formula & symmetry & case & theory & remark & result \\
\hline
HfCo$_2$Au & P4/mmm, tetragonal & - & BEEF-vdW & without LO-TO splitting & highest phonon wavenumber at q = 0 (without LO–TO splitting) 236 cm⁻¹ \\
Cu$_4$S$_3$O & I-42m, tetragonal & at 5 GPa & PBEsol & - & electronic density of states near the Fermi level (within about 0.2 eV) 0.410 states/eV per atom \\
TiNb2TaC3 & R3m & - & rev-vdW-DF2 & - & electronic density of states near the Fermi level (within about 0.2 eV) 0.508 states/eV per atom \\
ScGa$_4$AlN$_6$ & P3m1, trigonal & - & r2SCAN+rVV10+SOC & - & volume per atom 11.6 Å³/atom \\